compound & system & theory & remark & result \\
\hline
mixed H/Cl-terminated Si(100)-(2×1), made from the one-H-per-dimer-atom surface by replacing 3.4 H per nm² with Cl & reaction H(surface) + 1/2 Cl2(g) → Cl(surface) + 1/2 H2(g), 1.18 nm² supercell & RPBE//r2SCAN+rVV10 & r2SCAN+rVV10 missed its lab check on metals & mean ΔE$_{rxn}$ from zero up to this coverage -1.53 eV \\
(010) face of orthorhombic NiSi (Pnma, b shortest), initially bare, with bromine adsorbed at an areal density of 3.5 atoms nm⁻² & reaction 1/2 Br2(g) → Br(surface), 1.13 nm² supercell & r2SCAN+rVV10 & not checked against measurements; a rebuilt layer, which a real surface needn't reach; the starting surface has a lower form & mean ΔE$_{rxn}$ from zero up to this coverage -2.10 eV; mean energy change of the reaction on going from 0.9 nm⁻² to this coverage -2.05 eV \\
aluminum (111) surface, bare before adsorption, with 4.8 × 10¹⁴ Cl atoms/cm² adsorbed & reaction Cl(g) → Cl(surface), 0.83 nm² supercell & rev-vdW-DF2//r2SCAN+rVV10 & r2SCAN+rVV10 missed its lab check; a rebuilt layer, which a real surface needn't reach & mean ΔE$_{rxn}$ from zero up to this coverage -3.58 eV \\
hydroxylated MgO(111) surface (13.1 bridging OH per nm²) after substitution of 1.1 OH per nm² with Cl & reaction OH(surface) + HCl(g) → Cl(surface) + H2O(g), 0.92 nm² supercell & RPBE//r2SCAN+rVV10 & not checked against measurements & mean ΔE$_{rxn}$ from zero up to this coverage -0.29 eV \\
silver (111) surface, bare before adsorption, with 6.9 × 10¹⁴ Cl atoms/cm² adsorbed & reaction HCl(g) → Cl(surface) + 1/2 H2(g), 0.86 nm² supercell & r2SCAN+rVV10 & this method missed its lab check & mean ΔE$_{rxn}$ from zero up to this coverage -0.87 eV \\
initially bare RuO$_{2}$(110) with 7.7 O per nm² removed and 2 Cl put in place of each & reaction O(surface) + 2 HCl(g) → 2 Cl(surface) + H2O(g), 1.18 nm² supercell & rev-vdW-DF2//r2SCAN+rVV10 & not checked against measurements; a rebuilt layer, which a real surface needn't reach; its electronic state is in doubt & mean ΔE$_{rxn}$ from zero up to this coverage -1.08 eV; mean energy change of the reaction on going from 3.4 nm⁻² to this coverage -0.25 eV \\
ruthenium (0001) surface, bare before adsorption, with 11.9 × 10¹⁴ Cl atoms/cm² adsorbed & reaction Cl(g) → Cl(surface), 0.76 nm² supercell & r2SCAN+rVV10 & this method missed its lab check & mean ΔE$_{rxn}$ from zero up to this coverage -3.36 eV \\
initially clean (0001) facet of α-phase Al$_{2}$O$_{3}$ with HF adsorbed to a surface density of 5.1 × 10¹⁴ molecules/cm² & reaction HF(g) → HF(surface, split or whole), 1.37 nm² supercell & r2SCAN+rVV10 & not checked against measurements; a rebuilt layer, which a real surface needn't reach & mean ΔE$_{rxn}$ from zero up to this coverage -2.33 eV; mean energy change of the reaction on going from 2.9 nm⁻² to this coverage -2.27 eV \\
amorphous HfO$_{2}$ with 0.8 HF nm⁻² adsorbed on the clean surface & reaction HF(g) → HF(surface, split or whole), 1.20 nm² supercell & rev-vdW-DF2//r2SCAN+rVV10 & not checked against measurements; one patch of a glass that a learned potential made & mean ΔE$_{rxn}$ from zero up to this coverage -2.58 eV \\
NiAl(110) slab, initially bare, with Cl surface coverage of 13.0 atoms per square nanometre & reaction HCl(g) → Cl(surface) + 1/2 H2(g), 0.92 nm² supercell & RPBE//r2SCAN+rVV10 & r2SCAN+rVV10 missed its lab check; a rebuilt layer, which a real surface needn't reach & mean ΔE$_{rxn}$ from zero up to this coverage -0.58 eV \\
copper (100) surface, bare before adsorption, with 11.8 × 10¹⁴ H atoms/cm² adsorbed & reaction 1/2 H2(g) → H(surface), 1.01 nm² supercell & RPBE//r2SCAN+rVV10 & r2SCAN+rVV10 missed its lab check & mean ΔE$_{rxn}$ from zero up to this coverage -0.02 eV; mean energy change of the reaction on going from 7.9 nm⁻² to this coverage 0.00 eV \\
OH/H$_{2}$O-terminated GaN(0001) (3:1, one ligand on every top Ga) after OH-to-Cl exchange at 2.9 sites/nm² & reaction OH(surface) + 1/2 Cl2(g) → Cl(surface) + 1/2 O2(g) + 1/2 H2(g), 1.05 nm² supercell & r2SCAN+rVV10 & not checked against measurements; the polar slab has an unscreened field; the starting surface has a lower form & mean ΔE$_{rxn}$ from zero up to this coverage 0.95 eV \\
restructured a-SiO$_{2}$ with F after substituting 2 F for each of 1.4 O atoms per nm² & reaction O(surface) + F2(g) → 2 F(surface) + 1/2 O2(g), 1.45 nm² supercell & r2SCAN+rVV10 & not checked against measurements; one patch of a glass that a learned potential made & mean ΔE$_{rxn}$ from zero up to this coverage -4.39 eV \\
pristine monoclinic ZrO$_{2}$($\bar{1}$11) slab after adding 10.5 HF per nm² as adsorbate & reaction HF(g) → HF(surface, split or whole), 1.33 nm² supercell & RPBE//r2SCAN+rVV10 & not checked against measurements; a rebuilt layer, which a real surface needn't reach & mean ΔE$_{rxn}$ from zero up to this coverage -0.95 eV; mean energy change of the reaction on going from 6.8 nm⁻² to this coverage -0.49 eV \\
hydroxylated rutile SnO2(110), with 4.7 terminal OH and 4.7 bridging OH per nm², after replacing 2.3 OH per nm² by Cl & reaction OH(surface) + HCl(g) → Cl(surface) + H2O(g), 1.29 nm² supercell & HSE06//r2SCAN+rVV10 & not checked against measurements; sensitive to the slab's thickness & mean ΔE$_{rxn}$ from zero up to this coverage -0.35 eV; mean energy change of the reaction on going from 0.8 nm⁻² to this coverage -0.33 eV \\
NH$_{2}$/NH$_{3}$-terminated AlN(0001) (3:1, one ligand on every top Al) after NH$_{2}$-to-Br exchange at 3.0 sites/nm² & reaction NH2(surface) + 1/2 Br2(g) → Br(surface) + 1/2 N2(g) + H2(g), 1.00 nm² supercell & rev-vdW-DF2//r2SCAN+rVV10 & not checked against measurements; a rebuilt layer, which a real surface needn't reach; the polar slab has an unscreened field & mean ΔE$_{rxn}$ from zero up to this coverage -0.43 eV \\
β-Si3N4(0001) with 6.0 NH2 and 6.0 NH per nm², after replacing 4.0 NH2 per nm² by Cl & reaction NH2(surface) + 1/2 Cl2(g) → Cl(surface) + 1/2 N2(g) + H2(g), 1.50 nm² cell & RPBE//r2SCAN+rVV10 & not checked against measurements & mean ΔE$_{rxn}$ from zero up to this coverage -0.54 eV \\
chlorine-modified In$_{2}$O$_{3}$(111) (bixbyite, bare starting surface, 5.1 substitutions/nm², each replacing one O with 2 Cl) & reaction O(surface) + Cl2(g) → 2 Cl(surface) + 1/2 O2(g), 1.78 nm² supercell & HSE06//r2SCAN+rVV10 & not checked against measurements; a rebuilt layer, which a real surface needn't reach & mean ΔE$_{rxn}$ from zero up to this coverage -0.99 eV \\
initially bare Mo(110), after adsorbing 7.2 F per nm² & reaction 1/2 F2(g) → F(surface), 0.84 nm² cell & rev-vdW-DF2//r2SCAN+rVV10 & r2SCAN+rVV10 missed its lab check & mean ΔE$_{rxn}$ from zero up to this coverage -4.08 eV; mean energy change of the reaction on going from 4.8 nm⁻² to this coverage -4.12 eV \\
initially bare Si0.5Ge0.5(100), with buckled dimers (p(2×2)), after adsorbing 8.2 F per nm² & reaction 1/2 F2(g) → F(surface), 1.23 nm² supercell & rev-vdW-DF2//r2SCAN+rVV10 & r2SCAN+rVV10 missed its lab check on metals; a rebuilt layer, which a real surface needn't reach; one random arrangement of the alloy & mean ΔE$_{rxn}$ from zero up to this coverage -4.28 eV; mean energy change of the reaction on going from 6.5 nm⁻² to this coverage -4.42 eV \\
OH-covered anatase TiO$_{2}$(001) with 4.7 nm⁻² on-top OH, after one-for-one Br-for-OH exchange of 4.7 OH nm⁻² & reaction OH(surface) + 1/2 Br2(g) → Br(surface) + 1/2 O2(g) + 1/2 H2(g), 1.28 nm² supercell & r2SCAN+rVV10 & not checked against measurements & mean ΔE$_{rxn}$ from zero up to this coverage 1.87 eV \\
restructured bare (010)-oriented beta-Ga$_{2}$O$_{3}$ surface after exchanging 5.1 × 10¹⁴ O atoms/cm² for 2 F apiece & reaction O(surface) + 2 HF(g) → 2 F(surface) + H2O(g), 1.37 nm² supercell & r2SCAN+rVV10 & not checked against measurements; a rebuilt layer, which a real surface needn't reach & mean ΔE$_{rxn}$ from zero up to this coverage -2.33 eV; mean energy change of the reaction on going from 2.9 nm⁻² to this coverage -2.08 eV \\
surface of amorphous InGaZnO$_{4}$, initially clean, on which O atoms at an areal density of 7.7 nm⁻² have each been replaced with 2 Cl & reaction O(surface) + 2 HCl(g) → 2 Cl(surface) + H2O(g), 1.16 nm² supercell & HSE06//r2SCAN+rVV10 & not checked against measurements; a rebuilt layer, which a real surface needn't reach; one patch of a glass that a learned potential made & mean ΔE$_{rxn}$ from zero up to this coverage -1.70 eV; mean energy change of the reaction on going from 6.0 nm⁻² to this coverage -1.13 eV \\
bare 2×1-reconstructed diamond(100), dimers symmetric, following oxygen adsorption to 4.0 × 10¹⁴ cm⁻² & reaction O(g) → O(surface), 1.01 nm² supercell & rev-vdW-DF2//r2SCAN+rVV10 & r2SCAN+rVV10 missed its lab check on metals; a rebuilt layer, which a real surface needn't reach; its electronic state is in doubt; r2SCAN+rVV10's magnetism here may be an artefact & mean ΔE$_{rxn}$ from zero up to this coverage -5.94 eV \\